Simulation summary

r2SCAN predicts that orthorhombic CaCu(AsO$_4$)(OH) (P2$_1$2$_1$2$_1$) (T/K = 300) has a cubic anharmonic force as a percentage of the harmonic force at classical thermal displacements of 18, a percentage of the inverse lifetime of heat-carrying phonons due to four-phonon collisions of 8 and a percentage contribution of tunneling to thermal conductivity of 17.
r2SCAN+rVV10 predicts that orthorhombic ordered Ga$_{0.2}$Al$_{0.8}$Sb (Imm2) (T/K = 600) has a phonon frequency below which 50% of the heat is carried of 38 cm^-1 and a phonon frequency below which 90% of the heat is carried of 90 cm^-1.
HSE06 predicts that CaAl$_2$O$_4$-II has a high-frequency dielectric constant ε$_∞$ of 2.72, a refractive index (RI) of 1.65, a refractive index anisotropy (Δn) of 0.026, an optical reflectivity at photon energies below E$_g$ of 0.060 and an electronic polarizability volume of 7.61 Å³ per formula unit. As measured, it has a refractive index of 1.643 (at 589 nm) and a size of the birefringence of 0.02 (single crystal, at 589 nm).
r2SCAN+U predicts that monoclinic Ge$_2$V$_2$O$_7$ (C2/c) has a mean on-site interatomic force constant (IFC) for Ge of 569 N/m, a mean on-site interatomic force constant (IFC) for V of 375 N/m and a mean on-site interatomic force constant (IFC) for O of 277 N/m.
PBEsol+SOC predicts that hexagonal LaPtIn (P-62m) has a temperature coefficient of resistance (TCR) at 300 K of 0.34 % per K, a resistivity ρ at T = 77 K of 14 μΩ-cm, a 8 nm wire resistivity at 300 K along the best of three axes of 57 μΩ-cm, a current-weighted average electron MFP ⟨ℓ⟩ at 300 K of 3.8 nm, a Drude relaxation time at 300 K of 8.7 fs and a κ$_{el}$ at 300 K from the Wiedemann–Franz relation of 11 W/m-K.
r2SCAN gives hexagonal Zr$_5$NiSb$_3$ (P6$_3$/mcm) a temperature derivative of thermal pressure in the a direction at 300 K of 3.0 MPa/K, a temperature derivative of thermal pressure in the b direction at 300 K of 3.0 MPa/K and a temperature derivative of thermal pressure in the c direction at 300 K of 4.6 MPa/K.
r2SCAN predicts that the 2p core orbital of manganese in Cu3Au-type Mn$_3$Ge (reference: ferromagnetic MnP, in space group 62) has a core-level binding energy referenced to the Fermi level of 638.43 eV, a ΔBE of -0.27 eV, an initial-state CLS of -0.56 eV and a final-state contribution to the core-level shift of 0.30 eV.
r2SCAN+rVV10 gives monoclinic Mn$_2$TiSe$_6$ (C2/m) a NN Mn–Se separation of 2.47 Å and a NN Ti–Se separation of 2.55 Å.
r2SCAN and HSE06 predicts that åkermanite-type Sr$_2$CuSi$_2$O$_7$ has a position of the strongest infrared absorption band of 902 cm^-1, an IR intensity of the most intense mode of 2184 km/mol, a combined IR intensity of all vibrational modes of 7776 km/mol and a highest LO frequency of the IR-active modes of 1070 cm^-1.
r2SCAN+U predicts that tetragonal K$_4$CoO$_4$ (P4$_2$/nmc) (T/K = 300) has a frequency ω at which the normalized cumulative κ$_L$ of 100 nm grains reaches 50% of 51 cm^-1 and a frequency ω at which the normalized cumulative κ$_L$ of 100 nm grains reaches 90% of 151 cm^-1.
r2SCAN predicts that hexagonal Pb$_7$Br$_2$F$_{12}$ (P-6) (remark: signs depend on the cell's orientation) has a SHG coefficient d$_{22}$ of 0.47 pm/V and a SHG coefficient d$_{11}$ of 0.08 pm/V.
r2SCAN+rVV10 gives Bi2In4S9 (P21/m) (at 300 K) a lattice thermal conductivity along the a axis of 0.49 W/m-K, a κ$_L$ along b of 1.4 W/m-K and a c-axis lattice thermal conductivity of 0.52 W/m-K.
r2SCAN and r2SCAN+rVV10 predicts that hexagonal LiBaSb (P6$_3$/mmc) has a total (electronic + ionic) dielectric constant of 19.
HSE06+SOC predicts that positive charge carriers (holes) in orthorhombic ScInO$_3$ (Pnma) has an absolute Seebeck coefficient S(T = 900 K) at doping level N = 1e+18 cm⁻³ of 746 μV/K, an absolute Seebeck coefficient S(T = 900 K) at doping level N = 1e+19 cm⁻³ of 548 μV/K, an absolute Seebeck coefficient S(T = 900 K) at doping level N = 1e+20 cm⁻³ of 352 μV/K and an absolute Seebeck coefficient S(T = 900 K) at doping level N = 1e+21 cm⁻³ of 175 μV/K.
r2SCAN predicts that orthorhombic BaMgSn (Pnma) (T/K = 300) has a lattice contribution to the thermal conductivity along a within one grain of size 100 nm of 1.6 W/m-K, a lattice thermal conductivity along the b axis within a single 100 nm grain of 1.9 W/m-K and a lattice thermal conductivity along the c axis within a single 100 nm grain of 1.4 W/m-K.
r2SCAN+SOC predicts that SrCa3Te4 (Cmmm) has a 900 K intrinsic carrier concentration of 2e+15 per cm³.
r2SCAN gives CaYO(BO3) (Pnma) (at 300 K) a lattice contribution to the thermal conductivity along a within one grain of size 100 nm of 2.8 W/m-K, a lattice thermal conductivity along the b axis within a single 100 nm grain of 5.8 W/m-K and a lattice thermal conductivity along the c axis within a single 100 nm grain of 3.0 W/m-K.
r2SCAN+SOC predicts that BaSrTi2N4 (P4mm) (remark: The undoped crystal's own electrons and holes change the coefficient by 10 μV/K or more up to 10¹⁸ per cm³ at 900 K, and the second set's often at heavier doping and lower temperature too. Those values hang on the gap, and on giving electrons and holes the same relaxation time. r2SCAN usually makes a gap too narrow. HSE06 gives these bands a gap of 1.83 eV) has an intrinsic a-axis thermopower at 600 K of -494 μV/K, an intrinsic a-axis thermopower at 900 K of -283 μV/K, a Seebeck coefficient S$_c$ of the undoped material at 600 K of 1170 μV/K and a Seebeck coefficient S$_c$ of the undoped material at 900 K of 850 μV/K.
r2SCAN+U gives tetragonal MgInVO$_4$ (P4$_1$22) a one-dimensional rms displacement of Mg atoms at 298 K of 0.072 Å, a one-dimensional rms displacement of In atoms at 298 K of 0.067 Å, a one-dimensional rms displacement of V atoms at 298 K of 0.062 Å and a one-dimensional rms displacement of O atoms at 298 K of 0.074 Å.
r2SCAN gives tetragonal ordered Mg$_{0.5}$Cd$_{0.5}$S (P-4m2) a highest LO frequency of the IR-active modes of 390 cm^-1.
r2SCAN gives monoclinic Sr$_2$InNbO$_6$ (P2$_1$/c) (remark: without LO-TO splitting) a highest Γ-point phonon frequency of 792 cm^-1.
r2SCAN+U gives AlMoO3 (P21/m) (at 300 K) a phonon frequency below which 50% of the heat is carried of 76 cm^-1 and a phonon frequency below which 90% of the heat is carried of 200 cm^-1.
r2SCAN+U predicts that rhombohedral BiMgCo$_3$O$_8$ (R-3m) has a mean on-site interatomic force constant (IFC) for Bi of 325 N/m, a mean on-site interatomic force constant (IFC) for Mg of 170 N/m, a mean on-site interatomic force constant (IFC) for Co of 536 N/m and a mean on-site interatomic force constant (IFC) for O of 248 N/m.
r2SCAN gives tetragonal Mg$_2$CdZnO$_4$ (I-42m) a one-dimensional rms displacement of Mg atoms at 298 K of 0.085 Å, a one-dimensional rms displacement of Cd atoms at 298 K of 0.094 Å, a one-dimensional rms displacement of Zn atoms at 298 K of 0.087 Å and a one-dimensional rms displacement of O atoms at 298 K of 0.088 Å.